rutile TiO2 supercell (16 formula units) with 1 Y and 1 P substituting for Ti atoms, configuration: lowest energy found, geometry: stress-free, space group: P1, axes: ideal rutile with a ≤ b, single domain, 0 K, fixed strain; GGA-PBEsol (remark: the same calculation in r2SCAN+rVV10 missed its lab check; the rutile cell can't hold a distortion that may lower it; the cell is polar, so this may be a frozen ferroelectric's response; undoped rutile TiO2 comes out much too soft); dielectric constant along c between fields of ±1 MV/cm 165; induced polarization P_ind at E = 1 MV/cm (along c, stiffer polarity) 12.58 μC/cm2; stored energy density at 1 MV/cm along c (stiffer field polarity) 5.35 J/cm³; field-induced polarization at 1 MV/cm along c (softer field polarity) 16.54 μC/cm2; stored energy density at 1 MV/cm along c (softer field polarity) 5.41 J/cm³
RbNbO3 crystallized in a perovskite lattice, stress-free, space group Amm2, pseudocubic axes a ≤ b ≤ c, single domain at 0 K and fixed strain; GGA-PBEsol (remark: the same calculation in r2SCAN+rVV10 missed its lab check; the perovskite cell is probably only metastable; the soft mode is very sensitive to the pseudopotentials; the cell is polar, so this may be a frozen ferroelectric's response; one mode may be slightly unstable); a-axis large-signal dielectric constant κ for a ±1 MV/cm field swing 174; a-axis polarisation induced by a field of 1 MV/cm 15.33 μC/cm2; stored energy density ∫E dP from 0 to 1 MV/cm along a 4.46 J/cm³
rutile-phase TiO2 with 3 boron substituted for titanium and 1 interstitial boron for every 16 formula units, configuration: lowest energy found, geometry: stress-free, space group: P1, axes: ideal rutile with a ≤ b, single domain, 0 K, fixed strain; r2SCAN+rVV10 with PBEsol's Born charges and ε∞ (remark: this method missed its lab check; the rutile cell can't hold a distortion that may lower it; the cell is polar, so this may be a frozen ferroelectric's response; undoped rutile TiO2 comes out much too soft); dielectric constant along b between fields of ±1 MV/cm 65.3; ΔPb at 1 MV/cm (stiffer polarity) 5.60 μC/cm2; energy-storage density W at E = 1 MV/cm (E ∥ b, stiffer polarity) 2.69 J/cm³; change in polarization on applying 1 MV/cm along the softer of the ±b directions 5.79 μC/cm2; b-axis energy storage density (ESD) at 1 MV/cm in the softer sense 2.77 J/cm³
perovskite (SrZrO3)_8 cell with 1 O missing and Zn occupying 1 of the Zr positions, lowest-energy configuration found, zero stress, space group P1, pseudocubic axes a ≤ b ≤ c, single-domain response at 0 K and constant strain; r2SCAN+rVV10 with PBEsol's Born charges and ε∞ (remark: not checked against measurements); a-axis large-signal dielectric constant κ for a ±1 MV/cm field swing 31.5; electric-field-induced polarisation at 1 MV/cm along the stiffer of the ±a directions 2.69 μC/cm2; dielectric energy density under 1 MV/cm applied in the less polarizable sense along a 1.33 J/cm³; a-axis polarisation induced by a field of 1 MV/cm in the more polarisable sense 2.71 μC/cm2; a-axis stored energy density U at 1 MV/cm for the softer polarity 1.36 J/cm³
anatase TiO2 supercell of 16 formula units with 3 Ta and 1 Li substituting for Ti, lowest-energy arrangement from the search, unstressed, space group Pmm2 (No. 25), ideal-anatase axes a ≤ b, single-domain, T = 0 K, strain held fixed; r2SCAN+rVV10 with PBEsol's Born charges and ε∞ (remark: this method missed its lab check); dielectric constant along b between fields of ±1 MV/cm 73.1; ΔPb from 0 to 1 MV/cm (E ∥ b) 6.39 μC/cm2; energy storage density at 1 MV/cm along b 2.98 J/cm³